Relaxed structures from a DFT study of these cases:
- an O vacancy with 2 N in place of 2 O beside it near the interface of orthorhombic Hf0.5Zr0.5O2(100) on amorphous Al2O3
- an O vacancy near the interface of orthorhombic Hf0.5Zr0.5O2(100) on amorphous Al2O3

They can include metastable forms and reference structures, such as a clean host or a free molecule. Learned potentials proposed many of the starting structures, and made any amorphous part.

A periodic cell (Al54Hf25N2O178Zr25, charge -1, net moment 1 μB), relaxed in r2SCAN:
284
Lattice="11.3069 0 0 0.0483 11.343 0 0 0 24.4208" pbc="T T T"
O 6.195 1.599 0.085
O 7.107 3.967 0.055
O 3.623 8.188 0.111
O 7.532 8.688 0.106
O 4.479 10.786 0.091
O 1.39 3.408 0.164
O 4.69 4.484 0.209
O 8.621 6.118 0.156
O 10.081 10.084 0.383
O 8.957 2.176 0.48
O 11.126 6.446 0.514
O 1.8 10.989 0.527
Zr 6.415 11.106 0.938
Zr 4.14 6.392 1.049
Zr 1.906 1.648 1.14
Zr 8.862 4.26 1.15
Zr 11.095 8.317 1.226
Hf 1.076 5.068 1.419
Hf 9.865 0.622 1.545
Hf 5.537 3.05 1.454
Hf 7.543 7.216 1.498
Hf 3.245 9.74 1.454
O 3.783 1.829 1.792
O 8.161 10.95 1.954
O 10.65 4.035 2.061
O 1.542 8.603 2.06
O 5.923 6.165 2.219
O 9.435 7.926 2.41
O 0.405 1.144 2.495
O 2.794 5.645 2.527
O 5.082 10.219 2.462
O 7.303 3.418 2.562
O 6.059 1.223 2.692
O 3.858 8.006 2.724
O 1.626 3.402 2.78
O 8.363 5.678 2.789
O 10.56 10.286 2.86
O 0.367 6.41 3.09
O 7.083 8.544 3.092
O 2.635 10.951 3.111
O 9.381 1.771 3.205
O 4.867 3.941 3.212
Zr 4.34 0.657 3.719
Zr 8.789 9.669 3.705
Zr 11.138 2.901 3.784
Zr 2.106 7.442 3.787
Zr 6.579 5.142 3.867
Hf 7.548 1.858 4.073
Hf 3.063 4.097 4.114
Hf 9.874 6.383 4.07
Hf 5.316 8.671 4.08
Hf 0.794 10.909 4.097
O 3.158 2.033 4.613
O 9.985 4.348 4.649
O 0.928 8.87 4.634
O 7.702 11.13 4.606
O 5.425 6.629 4.686
O 0.129 1.29 5.127
O 2.398 5.839 5.128
O 9.201 8.108 5.078
O 4.672 10.406 5.107
O 6.923 3.546 5.188
O 5.789 1.32 5.36
O 1.296 3.566 5.402
O 8.081 5.847 5.373
O 3.54 8.146 5.371
O 10.356 10.383 5.435
O 8.828 2.034 5.821
O 4.333 4.306 5.834
O 11.116 6.578 5.8
O 6.612 8.867 5.785
O 2.071 11.095 5.825
Zr 1.929 1.8 6.414
Zr 8.732 4.1 6.416
Zr 4.21 6.388 6.413
Zr 10.989 8.644 6.406
Zr 6.495 10.921 6.385
Hf 9.964 0.626 6.732
Hf 5.477 2.891 6.744
Hf 0.957 5.162 6.728
Hf 7.747 7.439 6.706
Hf 3.244 9.716 6.739
O 6.067 6.272 7.241
O 3.771 1.722 7.273
O 10.571 4.001 7.289
O 1.52 8.6 7.284
O 8.303 10.828 7.284
O 0.436 1.125 7.737
O 2.726 5.671 7.714
O 9.503 7.961 7.738
O 7.245 3.428 7.77
O 5.033 10.222 7.771
O 6.133 1.172 8.025
O 1.597 3.406 8.045
O 8.435 5.687 7.983
O 3.889 7.978 7.99
O 10.62 10.22 8.052
O 0.361 6.309 8.44
O 7.142 8.533 8.438
O 9.375 1.793 8.471
O 4.88 3.99 8.485
O 2.658 10.811 8.497
Zr 4.378 0.588 9.045
Zr 11.089 2.882 9.049
Zr 6.607 5.189 9.026
Zr 2.1 7.42 9.019
Zr 8.812 9.729 9.097
Hf 9.866 6.414 9.342
Hf 0.804 10.788 9.334
Hf 7.575 1.894 9.409
Hf 3.084 4.027 9.367
Hf 5.366 8.605 9.407
O 5.338 6.558 9.817
O 3.164 1.976 9.901
O 0.893 8.798 9.92
O 7.711 11.216 9.933
O 10.058 4.394 9.985
O 2.396 5.747 10.24
O 0.145 1.199 10.311
O 6.969 3.619 10.371
O 9.281 8.127 10.368
O 4.721 10.351 10.445
O 8.044 5.921 10.541
O 3.495 8.096 10.649
O 5.712 1.377 10.718
O 1.283 3.487 10.707
O 10.316 10.433 10.694
O 6.782 8.922 11.008
O 8.876 2.096 11.13
O 4.298 4.228 11.226
O 11.069 6.615 11.196
O 2.062 10.927 11.203
Zr 1.877 1.573 11.513
Zr 4.05 6.298 11.624
Zr 8.598 4.224 11.663
Zr 10.941 8.712 11.73
Zr 6.505 10.912 11.72
Hf 0.773 5.062 11.882
Hf 7.848 7.452 11.992
Hf 10.006 0.727 12.084
Hf 3.387 9.579 12.128
Hf 5.33 2.761 12.244
O 5.872 6.757 12.341
O 10.437 4.135 12.659
O 2.289 5.972 12.736
O 8.442 10.872 12.652
O 3.411 1.945 12.751
O 0.405 1.659 12.924
O 1.403 8.606 12.858
O 7.094 3.425 12.982
O 5.163 9.975 13.036
O 8.296 5.719 13.118
O 6.159 0.986 13.241
N 9.451 8.197 13.178
O 10.926 10.429 13.345
O 3.783 7.727 13.356
O 9.443 1.993 13.881
Al 10.973 2.997 13.95
O 1.359 3.892 13.888
Al 5.561 7.588 13.938
O 2.87 10.437 13.936
Al 9.234 9.88 14.006
O 4.391 3.76 14.119
Al 2.079 7.192 14.07
Al 2.861 2.885 14.161
Al 7.92 2.708 14.348
Al 1.198 9.922 14.271
O 0.286 6.417 14.525
Al 10.108 7.408 14.75
Al 6.494 0.27 14.831
Al 7.687 5.694 14.772
O 5.924 5.927 14.785
Al 4.274 9.946 15.037
Al 4.451 5.093 15.231
O 7.989 10.55 15.193
O 1.673 8.433 15.345
O 8.131 4.108 15.424
Al 0.971 4.988 15.41
O 2.765 5.798 15.353
N 5.419 8.565 15.399
O 7.076 1.762 15.505
O 10.195 9.061 15.53
O 2.333 2.146 15.563
O 10.829 3.872 15.597
O 0.836 10.993 15.712
O 5.078 0.024 15.804
O 8.874 6.62 15.754
Al 1.729 0.923 16.543
O 3.282 9.993 16.57
Al 9.398 3.975 16.671
Al 11.137 9.966 16.709
Al 8.325 10.263 16.923
O 4.447 4.839 16.982
Al 6.169 8.176 16.962
Al 2.319 8.647 16.987
Al 7.375 1.954 17.193
O 1.192 5.217 17.244
O 9.127 2.317 17.291
O 6.679 6.45 17.441
O 7.92 8.632 17.386
Al 2.944 5.643 17.51
O 9.897 10.896 17.514
Al 4.424 11.031 17.491
O 7.382 0.25 17.735
Al 8.575 6.888 17.677
O 0.534 1.407 17.784
O 3.134 7.358 17.816
O 2.87 0.697 17.881
O 6.503 3.215 17.881
Al 5.974 4.85 17.9
O 0.84 9.169 17.905
O 9.033 5.077 17.998
O 5.388 9.43 17.954
Al 10.174 1.212 18.204
O 10.369 7.156 18.273
Al 0.233 5.841 18.606
O 5.136 0.349 18.982
Al 1.705 1.093 19.197
O 3.141 5.331 19.33
Al 0.093 8.314 19.34
Al 6.939 0.079 19.449
O 1.241 6.96 19.532
Al 5.028 9.187 19.616
O 5.893 4.925 19.67
O 8.011 6.804 19.729
O 10.21 2.08 19.786
O 1.7 2.836 19.789
O 10.871 4.717 19.79
Al 3.085 7.223 19.784
O 5.012 7.458 19.897
O 3.254 9.187 19.868
Al 9.064 5.129 19.961
O 0.574 11.197 20.013
O 8.769 0.14 20.083
O 9.873 8.895 20.16
O 4.477 2.835 20.345
O 8.151 3.687 20.323
Al 3.078 3.874 20.271
Al 6.338 6.445 20.337
Al 4.503 1.081 20.436
O 6.828 1.62 20.355
Al 0.092 3.181 20.419
O 6.419 10.016 20.365
O 2.823 0.533 20.519
Al 6.304 3.37 20.471
Al 8.61 1.949 20.645
Al 10.275 10.594 20.668
Al 2.087 10.238 20.754
O 0.864 8.931 20.992
Al 8.926 7.697 21.142
O 9.338 5.991 21.575
O 3.064 7.165 21.824
O 5.036 0.312 21.977
O 2.533 4.296 21.958
O 7.764 8.712 22.04
O 0.216 2.757 22.132
O 6.443 6.252 22.08
Al 6.344 10.307 22.108
O 6.251 3.518 22.284
O 8.746 2.055 22.41
Al 0.286 8.113 22.422
O 2.8 10.103 22.431
O 10.32 10.567 22.421
O 0.479 6.353 22.451
O 5.316 8.904 22.567
Al 2.138 5.903 22.652
Al 3.613 8.559 22.803
Al 1.795 2.982 22.919
O 9.882 7.987 22.919
Al 3.66 0.154 23.092
Al 6.606 7.781 23.108
Al 10.066 6.001 23.297
O 2.731 1.6 23.39
Al 7.305 2.491 23.404
Al 10.185 2.469 23.424
Al 6.056 4.98 23.399
Al 8.859 9.585 23.41
O 7.45 10.879 23.392
O 10.034 4.223 23.777
O 0.826 8.938 23.844
Al 0.256 10.682 23.828
O 11.14 1.105 24.243
O 5.918 6.69 24.328
O 2.414 5.841 24.384

A periodic cell (Al54Hf25N2O178Zr25, charge +2), relaxed in r2SCAN:
284
Lattice="11.3069 0 0 0.0483 11.343 0 0 0 24.4208" pbc="T T T"
O 6.195 1.552 0.09
O 7.104 3.933 0.053
O 3.63 8.16 0.119
O 7.519 8.673 0.113
O 4.481 10.751 0.085
O 1.406 3.368 0.168
O 4.686 4.449 0.213
O 8.628 6.098 0.17
O 10.077 10.061 0.386
O 8.928 2.142 0.456
O 11.133 6.42 0.514
O 1.792 10.962 0.54
Zr 6.42 11.046 0.892
Zr 4.139 6.357 1.035
Zr 1.902 1.606 1.139
Zr 8.854 4.24 1.14
Zr 11.09 8.292 1.217
Hf 5.531 3.012 1.448
Hf 1.08 5.037 1.4
Hf 9.857 0.602 1.541
Hf 7.536 7.204 1.495
Hf 3.237 9.717 1.453
O 3.776 1.802 1.814
O 8.149 10.931 1.965
O 10.643 4.021 2.058
O 1.521 8.604 2.077
O 5.9 6.188 2.232
O 9.424 7.92 2.42
O 0.392 1.137 2.505
O 2.778 5.641 2.526
O 5.067 10.209 2.477
O 7.286 3.413 2.56
O 6.054 1.208 2.702
O 1.616 3.392 2.789
O 8.348 5.667 2.796
O 3.833 8.005 2.754
O 10.547 10.283 2.877
O 0.35 6.412 3.099
O 7.068 8.533 3.116
O 2.622 10.946 3.123
O 9.365 1.768 3.199
O 4.853 3.938 3.206
Zr 4.326 0.655 3.7
Zr 8.762 9.674 3.692
Zr 11.117 2.905 3.766
Zr 6.556 5.144 3.848
Zr 2.081 7.442 3.782
Hf 7.529 1.858 4.051
Hf 3.049 4.102 4.097
Hf 9.852 6.402 4.055
Hf 5.293 8.677 4.082
Hf 0.782 10.913 4.092
O 3.146 2.039 4.636
O 9.967 4.364 4.647
O 7.69 11.134 4.64
O 5.409 6.635 4.706
O 0.93 8.88 4.675
O 0.121 1.298 5.138
O 2.385 5.844 5.139
O 9.186 8.124 5.095
O 4.654 10.415 5.145
O 6.908 3.551 5.183
O 5.766 1.331 5.361
O 1.271 3.585 5.405
O 8.05 5.87 5.383
O 3.519 8.154 5.424
O 10.343 10.396 5.455
O 8.825 2.059 5.814
O 4.315 4.326 5.838
O 11.101 6.601 5.817
O 6.582 8.885 5.827
O 2.056 11.108 5.855
Zr 1.916 1.819 6.387
Zr 8.716 4.121 6.372
Zr 4.204 6.394 6.402
Zr 10.976 8.659 6.396
Zr 6.465 10.939 6.377
Hf 9.946 0.654 6.705
Hf 5.465 2.906 6.715
Hf 0.95 5.189 6.7
Hf 7.726 7.463 6.702
Hf 3.226 9.736 6.76
O 3.748 1.772 7.306
O 10.542 4.079 7.287
O 6.043 6.318 7.274
O 8.29 10.856 7.31
O 1.495 8.633 7.375
O 2.7 5.711 7.745
O 0.408 1.157 7.758
O 7.225 3.452 7.76
O 9.475 7.989 7.759
O 5.007 10.247 7.853
O 6.108 1.193 8.013
O 1.556 3.446 8.041
O 8.411 5.716 7.991
O 3.88 7.995 8.073
O 10.63 10.212 8.076
O 9.35 1.826 8.459
O 4.867 4.054 8.471
O 0.358 6.375 8.484
O 7.125 8.569 8.508
O 2.631 10.877 8.521
Zr 4.327 0.658 9.038
Zr 11.022 2.975 9.021
Zr 6.611 5.191 8.989
Zr 2.091 7.456 9.032
Zr 8.8 9.769 9.049
Hf 3.049 4.087 9.301
Hf 9.844 6.417 9.319
Hf 0.749 10.982 9.304
Hf 7.543 1.945 9.37
Hf 5.34 8.674 9.446
O 3.124 2.075 9.909
O 5.451 6.609 9.909
O 9.956 4.421 9.96
O 7.683 11.241 9.964
O 1.209 9.003 10.211
O 0.05 1.355 10.339
O 2.443 5.801 10.293
O 6.964 3.662 10.366
O 9.245 8.147 10.387
O 5.698 1.419 10.643
O 8.06 5.935 10.593
O 4.615 10.396 10.608
O 1.241 3.67 10.735
O 3.587 8.062 10.72
O 10.293 10.482 10.674
O 8.809 2.131 11.125
O 6.729 8.977 11.142
O 1.931 11.221 11.099
O 4.326 4.261 11.175
O 11.13 6.727 11.186
Zr 1.807 1.835 11.53
Zr 4.181 6.221 11.568
Zr 8.592 4.209 11.717
Zr 10.815 8.766 11.726
Zr 6.51 10.977 11.666
Hf 2.801 9.61 11.755
Hf 7.833 7.416 11.936
Hf 0.903 5.269 11.975
Hf 9.969 0.82 12.092
Hf 5.318 2.742 12.194
O 5.794 7.044 12.532
O 10.478 4.321 12.607
O 8.384 10.982 12.72
O 3.375 2.094 12.753
O 2.505 6.272 12.778
O 1.294 8.674 12.883
O 0.351 1.746 12.959
O 7.028 3.429 12.977
O 5.949 0.98 13.147
O 8.131 5.781 13.179
N 9.331 8.228 13.198
O 10.847 10.487 13.332
O 2.717 10.67 13.626
O 5.63 9.92 13.68
O 9.388 2.193 13.773
O 1.397 4.035 13.823
Al 5.442 8.161 13.812
Al 10.943 3.143 13.893
O 3.71 8.311 13.968
Al 9.18 9.925 14.03
O 4.393 3.934 14.113
Al 2.885 3.022 14.171
Al 2.078 7.342 14.195
Al 1.109 10.066 14.237
Al 7.849 2.765 14.373
O 0.323 6.469 14.44
Al 6.407 0.097 14.684
Al 3.996 10.148 14.747
Al 10.146 7.46 14.773
Al 7.708 5.835 14.915
O 5.886 6.015 15.001
N 6.359 7.473 15.217
O 7.888 10.385 15.22
Al 4.345 5.188 15.298
O 7.1 1.596 15.377
Al 0.969 5.052 15.43
O 2.715 5.925 15.366
O 1.447 8.573 15.384
O 10.828 3.929 15.545
O 8.066 4.148 15.459
O 10.153 9.129 15.524
O 2.318 2.329 15.586
O 4.97 0.009 15.702
O 0.844 11.101 15.688
O 9.071 6.55 15.829
O 3.371 9.791 16.375
Al 1.684 1.072 16.513
Al 9.403 3.956 16.653
Al 11.202 9.976 16.688
Al 8.387 10.166 16.923
O 4.407 4.835 17.015
Al 2.287 8.606 16.99
Al 7.377 1.832 17.084
Al 6.398 7.909 17.058
O 9.123 2.265 17.198
O 1.198 5.183 17.266
Al 4.398 10.927 17.356
O 6.829 6.232 17.504
O 8.039 8.521 17.452
O 9.936 10.886 17.491
Al 2.925 5.602 17.639
O 7.393 0.151 17.695
O 5.438 9.222 17.71
O 2.832 0.561 17.76
O 0.538 1.467 17.788
O 6.463 3.075 17.756
Al 8.729 6.784 17.778
O 3.138 7.324 17.785
Al 5.968 4.699 17.905
O 0.869 9.186 17.923
O 9.193 4.995 18.049
Al 10.176 1.209 18.176
O 10.451 7.129 18.305
Al 0.247 5.777 18.666
O 5.099 0.06 18.933
Al 1.725 1.029 19.165
O 3.17 5.289 19.396
Al 0.148 8.284 19.363
Al 5.073 9.186 19.45
Al 7.051 11.324 19.416
O 1.297 6.923 19.529
O 5.898 4.832 19.664
O 8.068 6.719 19.736
O 10.193 2.054 19.761
O 1.728 2.771 19.783
Al 3.135 7.211 19.822
O 5.076 7.435 19.802
O 3.299 9.149 19.794
O 10.919 4.677 19.89
Al 9.1 5.041 20.04
O 0.594 11.163 19.989
O 8.783 0.086 20.075
O 9.912 8.845 20.179
O 6.793 1.534 20.276
O 4.491 2.736 20.299
O 8.129 3.616 20.32
Al 3.102 3.798 20.295
Al 6.356 6.376 20.305
O 6.492 9.894 20.288
O 2.868 0.47 20.444
Al 4.563 0.973 20.368
Al 0.117 3.101 20.425
Al 6.291 3.294 20.507
Al 8.599 1.885 20.63
Al 2.138 10.194 20.727
Al 10.305 10.556 20.663
O 0.915 8.896 20.99
Al 8.956 7.647 21.16
O 9.333 5.937 21.623
O 3.106 7.131 21.811
O 5.074 0.216 21.919
O 2.556 4.244 21.967
O 7.778 8.659 22.043
Al 6.387 10.207 22.046
O 0.235 2.688 22.136
O 6.43 6.192 22.055
O 6.246 3.437 22.299
O 8.752 2.008 22.391
O 0.498 6.337 22.445
Al 0.305 8.097 22.425
O 2.834 10.067 22.406
O 10.344 10.536 22.416
Al 2.155 5.867 22.631
O 5.339 8.848 22.562
Al 3.64 8.528 22.805
Al 1.813 2.931 22.925
O 9.899 7.96 22.927
Al 3.706 0.118 23.058
Al 6.612 7.718 23.096
Al 10.091 5.97 23.312
O 2.756 1.549 23.381
Al 7.337 2.435 23.433
Al 10.191 2.433 23.411
Al 6.05 4.926 23.387
Al 8.869 9.555 23.406
O 7.457 10.838 23.357
O 10.047 4.187 23.786
Al 0.259 10.66 23.831
O 0.838 8.919 23.853
O 11.137 1.08 24.259
O 5.931 6.635 24.32
O 2.417 5.809 24.37

A periodic cell (Al54Hf25N2O178Zr25, charge +3, net moment 1 μB), relaxed in r2SCAN:
284
Lattice="11.3069 0 0 0.0483 11.343 0 0 0 24.4208" pbc="T T T"
O 7.152 4.012 0.03
O 6.221 1.606 0.091
O 3.66 8.164 0.112
O 7.571 8.662 0.101
O 4.498 10.775 0.097
O 1.437 3.384 0.189
O 4.691 4.494 0.2
O 8.794 6.137 0.236
O 10.08 10.104 0.365
O 8.948 2.152 0.464
O 11.067 6.449 0.473
O 1.798 10.96 0.531
Zr 6.437 11.097 0.911
Zr 1.924 1.606 1.142
Zr 4.166 6.38 1.052
Zr 8.881 4.197 1.181
Zr 11.083 8.451 1.278
Hf 9.875 0.626 1.535
Hf 5.532 3.039 1.451
Hf 1.11 5.023 1.453
Hf 7.541 7.241 1.532
Hf 3.269 9.726 1.456
O 3.797 1.833 1.81
O 8.18 10.94 1.965
O 10.67 4.033 2.072
O 1.551 8.604 2.067
O 5.905 6.215 2.25
O 9.448 7.918 2.422
O 0.406 1.14 2.507
O 7.301 3.415 2.549
O 2.818 5.638 2.531
O 5.098 10.215 2.475
O 6.071 1.222 2.691
O 3.854 8.012 2.746
O 1.633 3.407 2.801
O 8.356 5.673 2.794
O 10.608 10.23 2.823
O 0.373 6.4 3.078
O 7.1 8.545 3.112
O 2.646 10.964 3.102
O 9.386 1.778 3.196
O 4.88 3.95 3.211
Zr 4.353 0.659 3.71
Zr 8.801 9.684 3.711
Zr 11.143 2.899 3.797
Zr 2.107 7.437 3.791
Zr 6.576 5.147 3.867
Hf 7.548 1.857 4.062
Hf 3.081 4.098 4.121
Hf 9.876 6.389 4.067
Hf 5.315 8.681 4.092
Hf 0.817 10.916 4.094
O 3.171 2.038 4.635
O 7.704 11.135 4.622
O 9.991 4.36 4.652
O 5.448 6.644 4.72
O 0.951 8.879 4.655
O 0.145 1.292 5.14
O 2.407 5.84 5.135
O 9.208 8.117 5.084
O 4.675 10.416 5.133
O 6.933 3.55 5.184
O 5.79 1.332 5.361
O 1.299 3.574 5.417
O 8.079 5.862 5.389
O 3.542 8.153 5.401
O 10.351 10.397 5.41
O 8.85 2.053 5.809
O 4.349 4.326 5.839
O 11.131 6.597 5.802
O 6.61 8.886 5.815
O 2.08 11.102 5.835
Zr 1.949 1.811 6.409
Zr 8.734 4.112 6.398
Zr 4.221 6.398 6.41
Zr 10.997 8.657 6.387
Zr 6.481 10.936 6.385
Hf 9.974 0.649 6.706
Hf 5.485 2.901 6.734
Hf 0.964 5.177 6.715
Hf 7.737 7.454 6.71
Hf 3.246 9.729 6.758
O 3.774 1.762 7.309
O 10.566 4.058 7.298
O 6.056 6.319 7.296
O 1.519 8.621 7.349
O 8.316 10.854 7.285
O 2.72 5.699 7.729
O 9.496 7.981 7.74
O 0.44 1.145 7.758
O 7.247 3.438 7.768
O 5.025 10.24 7.828
O 6.127 1.181 8.017
O 8.421 5.698 7.995
O 3.914 7.977 8.036
O 10.661 10.206 8.04
O 1.597 3.434 8.055
O 9.382 1.809 8.457
O 4.889 4.054 8.481
O 0.37 6.362 8.471
O 7.143 8.571 8.497
O 2.651 10.865 8.504
Zr 11.08 2.932 9.034
Zr 6.604 5.2 9.021
Zr 2.122 7.423 9.008
Zr 8.831 9.764 9.024
Zr 4.356 0.627 9.056
Hf 3.085 4.077 9.345
Hf 9.855 6.408 9.315
Hf 0.781 10.941 9.316
Hf 7.57 1.929 9.367
Hf 5.361 8.655 9.446
O 3.201 2.063 9.944
O 7.689 11.222 9.935
O 10.047 4.41 9.993
O 5.502 6.622 9.999
O 1.187 8.951 10.197
O 0.1 1.31 10.347
O 2.457 5.787 10.272
O 6.978 3.639 10.37
O 9.207 8.137 10.352
O 8.083 5.901 10.564
O 3.576 8.031 10.621
O 4.646 10.373 10.576
O 10.293 10.457 10.636
O 5.735 1.42 10.66
O 1.288 3.585 10.727
O 8.84 2.1 11.118
O 1.986 11.163 11.095
O 4.376 4.319 11.223
O 11.052 6.687 11.183
O 6.703 8.973 11.175
Zr 1.889 1.754 11.569
Zr 6.54 10.981 11.64
Zr 8.616 4.177 11.672
Zr 4.114 6.293 11.688
Zr 10.754 8.738 11.706
Hf 2.767 9.469 11.767
Hf 0.782 5.152 11.913
Hf 7.787 7.378 11.915
Hf 10.02 0.79 12.087
Hf 5.346 2.77 12.197
O 10.449 4.183 12.661
O 2.317 6.11 12.719
O 5.872 7.027 12.663
O 8.382 10.968 12.689
O 3.431 2.143 12.806
O 1.192 8.631 12.854
O 0.419 1.686 12.954
O 7.1 3.35 12.998
O 8.218 5.706 13.118
O 5.924 0.914 13.165
N 9.254 8.22 13.18
O 3.595 8.057 13.326
O 10.826 10.463 13.303
O 2.687 10.622 13.613
O 9.486 2.016 13.825
O 1.367 3.996 13.868
Al 5.252 8.134 13.879
O 5.466 9.884 13.922
Al 11.006 3.039 13.951
Al 9.16 9.922 14.01
O 4.367 4.113 14.113
Al 1.985 7.262 14.093
Al 2.925 3.106 14.22
Al 1.078 10.018 14.229
Al 7.953 2.639 14.349
O 0.236 6.45 14.469
Al 6.397 0.096 14.733
Al 10.081 7.455 14.743
Al 7.853 5.594 14.827
Al 3.974 10.524 14.791
O 6.132 5.915 15.089
O 7.868 10.361 15.204
Al 4.416 5.412 15.304
O 2.67 5.962 15.336
O 1.547 8.543 15.293
O 7.149 1.561 15.386
Al 0.945 5.053 15.43
O 2.35 2.222 15.542
O 8.205 4 15.453
N 5.491 7.258 15.475
O 10.188 9.106 15.467
O 10.867 3.842 15.607
O 0.821 11.07 15.676
O 4.957 0.238 15.792
O 8.934 6.598 15.768
O 3.408 9.842 16.303
Al 1.62 1.059 16.526
Al 9.467 3.833 16.734
Al 11.148 9.982 16.678
Al 2.309 8.636 16.909
Al 8.288 10.143 16.928
O 4.383 4.898 16.999
Al 7.346 1.834 17.094
Al 6.199 7.86 17.129
O 9.088 2.198 17.329
O 1.177 5.214 17.259
O 7.892 8.492 17.383
Al 4.381 10.972 17.401
O 9.857 10.816 17.486
Al 2.899 5.65 17.613
O 6.796 6.237 17.599
O 7.304 0.139 17.68
Al 8.651 6.791 17.736
O 5.37 9.297 17.749
O 2.774 0.542 17.785
O 0.453 1.412 17.803
O 6.429 3.084 17.753
O 3.117 7.378 17.793
Al 5.916 4.703 17.907
O 0.877 9.194 17.861
O 9.222 5.008 18.017
O 10.395 7.183 18.245
Al 10.1 1.093 18.33
Al 0.192 5.825 18.621
O 5.061 0.118 18.985
Al 1.671 1.054 19.168
Al 0.116 8.324 19.308
Al 6.965 0.038 19.408
O 3.145 5.338 19.385
O 1.248 6.962 19.507
Al 5.059 9.236 19.493
O 5.847 4.837 19.676
O 8.069 6.731 19.743
O 10.226 2.132 19.819
O 1.728 2.815 19.757
Al 3.101 7.247 19.79
O 5.078 7.474 19.779
O 3.29 9.179 19.841
O 8.86 0.176 19.916
O 10.913 4.747 19.895
Al 9.091 5.075 20.02
O 0.551 11.168 19.965
O 9.881 8.874 20.149
O 6.83 1.561 20.308
O 4.475 2.754 20.318
O 8.108 3.667 20.309
Al 3.103 3.843 20.279
Al 6.343 6.388 20.277
O 6.504 9.951 20.3
Al 4.486 1 20.404
Al 0.142 3.183 20.437
O 2.798 0.506 20.48
Al 6.277 3.309 20.505
Al 8.619 1.961 20.621
Al 2.107 10.214 20.737
Al 10.292 10.562 20.651
O 0.88 8.925 20.983
Al 8.946 7.668 21.152
O 9.309 5.942 21.628
O 3.084 7.154 21.815
O 5.043 0.239 21.93
O 2.574 4.272 21.975
O 6.395 6.228 22.042
O 7.764 8.687 22.029
O 0.266 2.74 22.146
Al 6.37 10.246 22.057
O 6.24 3.464 22.3
O 8.76 2.038 22.39
Al 0.298 8.109 22.413
O 2.803 10.084 22.428
O 10.315 10.574 22.402
O 0.496 6.342 22.459
Al 2.161 5.885 22.643
O 5.329 8.877 22.562
Al 3.63 8.547 22.795
Al 1.838 2.959 22.939
O 9.891 7.984 22.867
Al 3.69 0.126 23.08
Al 6.61 7.75 23.084
Al 10.114 5.95 23.253
O 2.763 1.567 23.403
Al 7.344 2.488 23.415
Al 10.213 2.45 23.393
Al 6.053 4.957 23.366
Al 8.862 9.566 23.386
O 7.446 10.852 23.37
O 10.055 4.19 23.79
Al 0.266 10.688 23.798
O 0.806 8.921 23.859
O 11.156 1.101 24.246
O 6.021 6.645 24.343
O 2.363 5.86 24.404
